[r2SCAN] amorphous InGaZnO4 (cooled at 3 K/ps), O atom (bonded to 1 In, 1 Ga and 1 Zn; to 2 In, 1 Ga and 1 Zn without the defect; 2.66 Å from the defect) at an O vacancy (charge 0; the missing O was bonded to 1 In, 1 Ga and 2 Zn; nearest metals Zn at 1.4 Å, Zn at 1.7 Å, In at 2.3 Å, Ga at 2.7 Å and Ga at 3.1 Å) (remark: such values missed their lab check; a learned potential made the glass; includes a lasting rearrangement of the glass; the sign means little, as η is near 1): electric quadrupole coupling constant C_Q of the O-17 nucleus = 4.76 MHz, electric-field-gradient (EFG) asymmetry η = 0.97